Computed values

Within LAK on r²SCAN geometries, an O atom (bonded to 3 In and 1 Zn; 3.93 Å from the defect) at an O vacancy holding one H (charge +1; as H on metal; the missing O was bonded to 4 In; nearest metals In at 2.0 Å, In at 2.4 Å, In at 2.4 Å, In at 2.9 Å and In at 3.4 Å) in a-InZnO (In:Zn = 5:1) (remark: such values missed their lab check; a learned potential made the glass) is found to have a quadrupole coupling C_Q of ¹⁷O of -1.55 MHz.